Co5Pt4Ni (Pmmm)
functional: DFT (LDA)
bulk modulus: 272 GPa

Sn7SSe5Te (R3m)
functional: PET-OMAD-S (machine-learned potential)
bulk modulus: 54 GPa

MnRhZn6 (Fm-3m)
functional: MACE-MPA-0 (machine-learned potential)
bulk modulus: 112 GPa

Ta2Mn3Al (P4/mmm)
functional: PET-OMat-S (machine-learned potential)
bulk modulus: 184 GPa

MoV2N (P4/nmm)
functional: hybrid DFT (HSE06)
bulk modulus: 284 GPa

V3NbRu2 (P4/mmm)
functional: DFT (PBEsol)
bulk modulus: 241 GPa

Cd4SeSTe2 (Aem2)
functional: DFT (r2SCAN)
bulk modulus: 48 GPa

RbSbTe2 (R3m)
functional: DFT (PBEsol)
bulk modulus: 28 GPa

Ge3Si3N8 (R3)
functional: PET-MAD-S 1.6+D3(BJ) (machine-learned potential)
bulk modulus: 247 GPa

HgS (R3m)
functional: DFT (r2SCAN)
bulk modulus: 58 GPa
lab value: HgS (cinnabar): bulk modulus = 19.4 GPa (isothermal, powder XRD)

TaB12 (Fm-3m)
functional: PET-OMat-S (machine-learned potential)
bulk modulus: 245 GPa

Ta3Cr5 (P4/mmm)
functional: MACE-MPA-0 (machine-learned potential)
bulk modulus: 234 GPa

MgAg2TeSe4 (Imma)
functional: SevenNet-0 (machine-learned potential)
bulk modulus: 51 GPa

InPS3Se (P1)
functional: PET-OMat-S (machine-learned potential)
bulk modulus: 14 GPa

InSb (P63/mmc), on the lattice of InAs
functional: DFT (r2SCAN)
bulk modulus: 131 GPa
lab value: unstrained InSb (zincblende, F-43m): bulk modulus = 46 GPa

Ga3AlAsBi3 (Pmm2)
functional: MACE-MPA-0 (machine-learned potential)
bulk modulus: 44 GPa